Computed values

formula	space group	case	functional	remark	result
Si-Si bond cleavage in Si(SiH₃)₂(OH)-SiH₃ (a cluster model of silicon) by HF₂⁻ in aqueous solution	-	3 additional explicit water molecules, 1 M etchant, associative mechanism	ωB97M-V/SMD//B3LYP-D4	this method missed its lab check; the change with temperature is unreliable; rough, as its top isn't a saddle	Δ‡G at 80 °C (greatest increase from the reactants or any preceding local minimum) 84.7 kJ mol⁻¹; log10(k_Eyring/s⁻¹) per bond at 80 °C with 1 mol/L etchant 0.3
the gas-phase ion-pair formation e⁻ + (COF)2 → FCO⁺ + FCO⁻ (much stretched) + e⁻	-	parent molecule: oxalyl fluoride	B2GP-PLYP-D3(BJ)//ωB97X-D3(BJ)	not checked against measurements	thermodynamic energy threshold E_thr at 0 K 10.58 eV
clean α-Al₂O₃(0001)	-	surface Al atom (bonded to 3 O, and to 2 Cl of the adsorbate; 0.5 Å above the adsorbate-free surface's top heavy atom) beside reacted Si2Cl6 (split into Cl5Si2 (on Al and O) and Cl (on Al)), surface coverage 0.73 nm⁻²	r2SCAN+rVV10	other products may be lower	smallest bonded Al–O distance 1.71 Å; length of the longest aluminum–oxygen bond 1.86 Å; shortest surface–adsorbate Al–Cl distance 2.39 Å; maximum Al–Cl bond distance to the adsorbate 2.51 Å
the reaction TiI4* + AlCl3* → AlCl3I* + TiI3* on Al-terminated Al3Ti(110)	-	-	RPBE//rev-vdW-DF2	the program warned about an electronic state; only an estimate, as no saddle converged	barrier height from the separately adsorbed reactants 1.61 eV
Re(0001) with a terrace Cl coverage of 1.0 nm⁻²	-	etch step *ReCl4 + *Cl → ReCl5(g) (the Re is an adatom, and takes Cl from the terrace), 1.05 nm^2 surface supercell	rev-vdW-DF2//r2SCAN+rVV10	not checked against measurements; a structure isn't fully relaxed	energy change to the adsorbed product in its lowest-energy binding mode found 0.65 eV
MgIn	P4/mmm	-	r2SCAN + Boltzmann transport with electron-phonon scattering	this method missed its lab check	ρph along the a axis at 295 K 5.01 micro-ohm cm; ρc(295 K), phonon-limited 6.11 micro-ohm cm; phonon-limited ρ (295 K, from direction-averaged σ) 5.33 micro-ohm cm; electron mean free path at 295 K, ρλ/ρph 15.1 nm
initially clean Cu(111) with 1.5 Cl atoms added per nm²	-	recoil ejection of Cl from the surface, Cl recoil perpendicular to and away from the surface, outermost site, 3 Cl–Cu surface bonds, cell area 0.66 nm², 0 K	DFT (r2SCAN)	this method missed its lab check on differences between elements' cohesive energies	vertical dissociation energy for removing a neutral chlorine atom at fixed geometry 3.47 eV
the reaction Mo((CH3)3CN)2(N(CH3)2)* → Mo((CH3)3CN)(N(CH3)2)* + (CH3)3CN* on Mo(321)	-	-	RPBE//rev-vdW-DF2	-	forward barrier Ea,fwd, referenced to the adsorbed reactant 0.64 eV
InGaZnO₄ (indium gallium zinc oxide)	P2/m, No. 10	Sn_{In}-V_{In} complex, Ga and Zn ordered in rows, charge -2, on the In site with 6 O at 2.15 to 2.21 Å and the In site with 6 O at 2.17 to 2.23 Å, atom: Sn with 6 O at 1.99 to 2.19 Å, part of the defect	r2SCAN ΔSCF	such values missed their lab check, which had only other elements	Sn 3d core-level binding energy shift relative to substitutional Sn on the Ga site in charge state +1 -1.44 eV; initial-state Sn 3d binding-energy shift with respect to the Sn_Ga defect with charge +1 -1.44 eV; final-state screening term in ΔEB(Sn 3d) relative to Sn_Ga(q = +1) 0.00 eV
reaction Ti(N(CH3)2)4* → Ti(CH3NCH2)(N(CH3)2)3* + H* on Si-terminated C54-TiSi2(111) precovered with 17.6 Ti per nm²	-	cell cross-section 1.82 nm^2	rev-vdW-DF2	this method missed its lab check on clean surfaces' barriers; the program warned about an electronic state; the barrier may be too high, as the path starts above the reactants' lowest state	forward barrier Ea,fwd, referenced to the adsorbed reactant 0.43 eV
the gas-phase dissociative ionization e⁻ + RhH3 → RhH2 + H⁺ + 2 e⁻	-	-	B2GP-PLYP-D3(BJ)//ωB97X-D3(BJ)	not checked against measurements	thermodynamic energy threshold E_thr at 0 K 16.45 eV
elementary step SiHCl* + * → SiH* + Cl* on Ir(111)	-	-	RPBE//rev-vdW-DF2	-	forward barrier Ea,fwd, referenced to the adsorbed reactant 0.19 eV
CoSi₂(111) (bare, Si-Co-Si termination)	-	surface Co atom (bonded to 7 Si, and to N of the adsorbate; 0.2 Å below the adsorbate-free surface's top heavy atom) beside intact adsorbed N2, surface coverage 0.91 nm⁻²	RPBE ΔSCF on r2SCAN+rVV10 geometries	its lab check passed, but had no case like this	XPS chemical shift of Co 2p3/2 from the substrate component 0.10 eV
5-layer stack of WSe2 in AbA CaC AbA BcB CaC stacking	-	bottom-up stacking notation, uppercase anions	r2SCAN+rVV10	not checked against measurements	conduction band edge at a fraction 0.56 of the path from Γ to K with respect to the vacuum level above the slab -3.913 eV; layer-resolved CBM weight (layer 1, numbered bottom to top) 14 %; layer-resolved CBM weight (layer 2, numbered bottom to top) 40 %; layer-resolved CBM weight (layer 3, numbered bottom to top) 31 %; layer-resolved CBM weight (layer 4, numbered bottom to top) 12 %; layer-resolved CBM weight (layer 5, numbered bottom to top) 2 %
reaction H2* + Br* → HBr* + H* on Al-terminated γ-TiAl(110)	-	-	harmonic transition-state theory on r2SCAN+rVV10//rev-vdW-DF2	the same calculation in rev-vdW-DF2 missed its lab check on barriers; only an estimate, as no saddle converged; the slab's lower magnetic state isn't used	log₁₀(k1/s⁻¹), forward step, per site with θ = 1 for each adsorbed reactant, T = 200 °C -5.6; log₁₀(k1/s⁻¹), forward step, per site with θ = 1 for each adsorbed reactant, T = 300 °C -2.8; log₁₀(k1/s⁻¹), forward step, per site with θ = 1 for each adsorbed reactant, T = 400 °C -0.8; log₁₀(k_−1/s⁻¹), reverse step, per site with θ = 1 for each reacting adsorbate, T = 300 °C 4.7
MgF2(110)	-	ligand transfer F* + Si(CH3)4 → CH3* + SiF(CH3)3, which hands CH3 to a top Mg atom (originally bonded to 5 F), 1.58 nm² cell	rev-vdW-DF2//r2SCAN+rVV10	not checked against measurements; the ligand ends on another atom	reaction energy ΔE = E(separated products) − E(separated reactants) 1.37 eV; desorption energy of the volatile product 0.32 eV
reaction C2H4* → CH2CH* + H* on Si-terminated ZrSi2(021) (axes c < a < b)	-	-	r2SCAN+rVV10//rev-vdW-DF2	not checked against measurements	energy of reaction with all species adsorbed separately -0.31 eV
CaNiGe2	Cmcm	r2SCAN structure, axes c < a < b	r2SCAN with spin–orbit coupling	-	(ρ₀λ)_a, constant mean free path 13.7 ×10⁻¹⁶ Ω m²; (ρ₀λ)_b, constant mean free path 19.5 ×10⁻¹⁶ Ω m²; ρ₀λ product along c (constant mean free path approximation) 10.5 ×10⁻¹⁶ Ω m²; resistivity × mean free path (constant MFP, based on direction-averaged conductivity) 13.7 ×10⁻¹⁶ Ω m²
bixbyite In2O3	Ia-3	B on O's site	r2SCAN with HSE06 band edges + a hydrogenic model with r2SCAN's band mass	the host's gap may be too narrow; the carriers probably lie mostly on the host's atoms	transition level ε(3+/2+) measured from the VBM 2.38 eV; transition level ε(3+/2+) measured down from the CBM 0.23 eV
gas-phase reaction WO2Br2 + H2 → WO2HBr + HBr	-	-	CCSD(T)//PBE0-D3(BJ)	not checked against measurements	enthalpy of activation at 298 K (one step, relative to separated reactants) 151.6 kJ mol⁻¹
the gas-phase dissociative ionization e⁻ + BiH2 → BiH⁺ + H + 2 e⁻	-	-	ωB97M-V//ωB97X-D3(BJ)	not checked against measurements	thermodynamic energy threshold E_thr at 0 K 10.18 eV
In-Zn-O in the amorphous phase (In:Zn at. ratio 2:1)	-	O atom (bonded to 2 In and 2 Zn; 3.51 Å from the defect) at interstitial H (charge +1; as a hydroxyl; nearest metals Zn at 2.4 Å, In at 2.7 Å, In at 2.7 Å, Zn at 2.8 Å and In at 2.9 Å)	LAK on r2SCAN geometries	such values missed their lab check; a learned potential made the glass; includes a lasting rearrangement of the glass; the sign means little, as η is near 1	electric quadrupole coupling constant C_Q of the O-17 nucleus 3.10 MHz
gaseous c-C5HF7	-	name: 1,3,3,4,4,5,5-heptafluorocyclopentene	ωB97M-V//ωB97X-D3(BJ)	-	C 2p weight in the excess-electron MO of the relaxed anion 77 %; F 2p weight in the excess-electron MO of the relaxed anion 11 %; C 2s weight in the excess-electron MO of the relaxed anion 6 %; RMS radius of the excess-electron orbital in the relaxed anion 1.7 Å
HfO2	Pca21	N on O's site, charge +2, spin 1/2, on the O site with 3 Hf at a mean 2.10 Å, about C1 symmetry, nucleus: Hf with 6 O at 1.99 to 2.28 Å and 1 N at 2.10 Å, 2.1 Å from the atom with the most spin	hybrid DFT (HSE06)	the electron may be partly the host's own; the isotropic part lacks core polarization	Hf-177 isotropic HFCC -15.5 MHz; dipolar ¹⁷⁷Hf hyperfine coupling constant T (A∥ = a_iso + 2T) 2.08 MHz